Compound  Space group  Case  lab value  Functional  Remark  Result
orthorhombic Hg3 La2 Mg3 Pd6 Sr1  F222  -  -  r²SCAN  -  ρ_calc 8.521 g/cm^3; mean distance to the closest neighbouring atom 2.810 angstrom; a-axis length 5.844 angstrom; b-axis length 12.76 angstrom; lattice constant c 17.54 angstrom; average nearest-neighbor distance around Sr (CN = 8) 3.242 angstrom
monoclinic Al2 In3 P3 Sb2  Cm  -  -  HSEsol  -  effective mass of electrons 0.10 mₑ
orthorhombic Au5Cu intermetallic  Amm2  -  -  r²SCAN  -  electronic density of states near the Fermi level (within about 0.2 eV) 0.291 states/eV per atom
monoclinic C1 Cr1 N5 Nb5  Pm  -  -  MS0  not the ground state  electronic density of states near the Fermi level (within about 0.4 eV) 0.366 states/eV per atom; degree of spin polarisation around EF 2.69 %; largest atomic spin magnetic moment 2.812 μ_B
MnBiO4 (manganese bismuth oxide)  -  thin (110)-oriented layer, with a thickness of about 8 Å, orientation given in the ordered crystal's own axes  -  HSE06  -  net spin moment 0.33 μB/atom
monoclinic AgMnBr3 (silver manganese bromide)  C2/m  (110) face, slab thickness = 11.5 Å  -  PBEsol+DMFT  -  maximum dynamically screened moment of a d shell in the paramagnetic state 4.881 μ_B; largest unscreened (instantaneous) d-shell local moment 4.893 μ_B
tetragonal SmCo2Ge2 (samarium cobalt germanide)  I4/mmm  -  -  PBEsol+SOC  -  net spin moment 1.15 μB/atom
cubic Eu2Hf2O7 (europium hafnium oxide)  Fd-3m  neutral V_{Eu} center, 44 atoms/cell  -  EV93  -  electronic density of states near the Fermi level (within about 0.4 eV) 0.600 states/eV per atom; degree of spin polarisation around EF 85.60 %; total magnetization of the cell 39 μ_B; largest atomic spin magnetic moment 5.985 μ_B
orthorhombic B1 N2 Zr4  Cmcm  F_{N} center, sublattice concentration 1/12  -  HSE06  -  electronic density of states near the Fermi level (within about 0.4 eV) 0.281 states/eV per atom
monoclinic As2 Hf3 P2 Zr3  Cm  -  -  r²SCAN  -  electronic density of states near the Fermi level (within about 0.4 eV) 0.509 states/eV per atom; alloy formation enthalpy from the Cmcm parent compounds Hf3PAs and Zr3PAs -0.073 meV/atom
pseudobrookite-type MgTi2O5  -  Te_{Mg} center, sublattice concentration 1/6  -  HSE06  doubtful: it includes the strain energy of another functional's geometry  substitution energy E_sub 8.67 eV
Mn5Si3  P63/mcm  -  a = 6.91, c = 4.814 Å (Mn5Si3 type)  PBEsol  -  a-axis length 6.662 angstrom; lattice constant c 4.526 angstrom
cubic ScTiRu6B (scandium titanium ruthenium boride)  F-43m  -  -  HSE06  -  calculated band-gap energy 0.00 eV
monoclinic RbNaCdO2 (rubidium sodium cadmium oxide)  C2/c  (001) face, slab thickness = 7.2 Å  -  PBEsol  -  CBM depth below vacuum 2.36 eV
(010)-oriented monoclinic Al2 Ga1 In1 P2 Sb2 surface  Cm  slab thickness = 8.3 Å  -  HSE06@PBE  -  calculated band-gap energy 1.48 eV
trigonal Ti2Ru3Ga intermetallic  P-3m1  neutral V_{Ru} center (next to 3 Ga and 5 Ti), vs. pure elements, 36 atoms/cell  -  r²SCAN  -  ΔEf 2.38 eV
Rb2TlBr3  Immm  (001) surface, 7.2 Å film  -  PBEsol  -  surface formation energy 0.21 J/m^2
Co2PdNi  I-4m2  -  -  HSE06  -  calculated band-gap energy 0.00 eV
(100)-oriented monoclinic Li1 S1 Sb1 surface  P21/m  slab thickness = 8.8 Å  -  LDA  doubtful: it includes the strain energy of another functional's geometry  surface formation energy 0.37 J/m^2
tetragonal ordered Cd0.75Hg0.25Te  I-42m  Se_{Te} center, sublattice concentration 1/16  -  optPBE-vdW  -  calculated HOMO-LUMO energy gap ΔEHL 0.185 eV
triclinic Ca1 O4 Sb1  P-1  -  -  PBEsol  -  ΘD (elastic) 395.4 K
anorpiment (As2S3)  -  Br_{S} center (site 5 of 6), sublattice concentration 1/24  undoped As2S3 (amorphous): optical gap 2.3 eV (approximate one-photon absorption edge)  LDA  doubtful  calculated max. energy gap near EF 0.749 eV
orthorhombic O5 Si1 Sn1 Zn1  Amm2  neutral V_{Zn} center (2-fold site), vs. pure elements, 48 atoms/cell  -  r²SCAN  doubtful: it includes the strain energy of another functional's geometry  ΔEf 4.74 eV
trigonal Rh2Au3Zn4 intermetallic  P-3m1  (10-10) face, slab thickness = 11.1 Å  -  PBEsol  -  work function φ 4.78 eV